compound; symmetry; case; functional; result
Sc4InGeC2; P-6m2; -; HSE12+SOC; N(E) within ~0.2 eV of E_F 0.161 states/eV per atom
Bi4Ta2O11; P-1; Ge substituting for Ta (site 2 of 2), 1 in 4; mTASK; "cell spin magnetic moment 1.002 μB; highest spin moment of any atom 0.219 μB"